BaCa2Pb3S6 [#12] by HSE06 hybrid DFT (remark: doubtful: it includes the strain energy of another functional's geometry) → ΔE_mix vs. R-3m CaPbS2 and R-3m BaPbS2 12.51 meV per atom